## amorphous In-Ga-O with In:Ga = 1:5, O atom (bonded to 1 In and 2 Ga; 3.37 Å from the defect) at an O vacancy (charge +2; the missing O was bonded to 1 In and 2 Ga; nearest metals Ga at 2.0 Å, In at 2.4 Å, Ga at 2.5 Å, Ga at 3.4 Å and Ga at 3.7 Å)
HSE06 on r2SCAN geometries results
remark: such values missed their lab check; a learned potential made the glass; the structure isn't a minimum in HSE06; includes a lasting rearrangement of the glass
oxygen-17 quadrupolar coupling C_Q: 5.77 MHz

## amorphous In-Zn oxide (In:Zn = 1:2), O atom (bonded to 4 In; 3.19 Å from the defect) at an O vacancy (charge 0; the missing O was bonded to 3 In and 1 Zn; nearest metals In at 1.2 Å, Zn at 2.1 Å, In at 2.3 Å, In at 3.1 Å and In at 3.2 Å)
r2SCAN meta-GGA results
remark: such values missed their lab check; a learned potential made the glass; the structure isn't a minimum in HSE06
oxygen-17 quadrupolar coupling C_Q: 4.58 MHz
quadrupolar asymmetry parameter ηQ: 0.50

## amorphous Ga-Zn-O with Ga:Zn = 1:2, O atom (bonded to 1 Ga and 2 Zn; 1.73 Å from the defect) at interstitial H (charge +1; as a hydroxyl; nearest metals Ga at 2.4 Å, Zn at 2.4 Å, Zn at 2.4 Å, Zn at 2.7 Å and Zn at 2.9 Å)
LAK on r2SCAN geometries results
remark: such values missed their lab check; a learned potential made the glass; includes a lasting rearrangement of the glass
oxygen-17 quadrupolar coupling C_Q: 3.43 MHz

## amorphous In-Ga-O with In:Ga = 1:2, O atom (bonded to 2 In and 2 Ga; 2.76 Å from the defect) at interstitial H (charge -1; as H on metal; nearest metals In at 1.9 Å, In at 1.9 Å, Ga at 2.7 Å, Ga at 2.8 Å and Ga at 3.3 Å)
HSE06 on r2SCAN geometries results
remark: such values missed their lab check; a learned potential made the glass; usually not the lowest form at this charge
oxygen-17 quadrupolar coupling C_Q: 3.55 MHz